According to r2SCAN+D3(BJ), MgTe (P-3m1) has a mean electron mass of 0.30 electron masses.